Computed values

aqueous cleavage of the Si-O bond of Si(OH)3-OGe(OH)3 (a cluster model of SiGe's oxide) by water (helped by H3PO4), 3 additional explicit H₂O, etchant at 1 mol L⁻¹, associative reaction path / ωB97M-V/SMD//B3LYP-D4 (remark: this method missed its lab check) / Gibbs energy of the fourth transition state relative to the separated reactants (Si-O breaks, 25 °C) 74.9 kJ/mol / Gibbs energy of the product complex relative to the separated reactants (25 °C) 19.9 kJ/mol